Computed values

PBEsol predicts that Si on the Ga site in ordered Ga0.5Al0.5As0.5Sb0.5 (space group P3m1) (1 in 9) (remark: doubtful: it includes the strain energy of another functional's geometry) has a substitution energy of 1.2 eV.

PET-OMat-S (machine-learned potential) predicts that Pt substituting for Ag in Ag (space group Fm-3m) (1 in 27) has a substitution energy of -0.1 eV.

PET-OMat-S+D3(BJ) (machine-learned potential) gives Bi substituting for S (site 3 of 4) in W3MoS4Se4 (space group P3m1) (1 in 12) a substitution energy of 2.5 eV.

PBE+D3(BJ) predicts that Br on the Se site in ordered Hf0.5Ti0.5SeTe (space group P2/m) (1 in 8) has a substitution energy of -0.3 eV.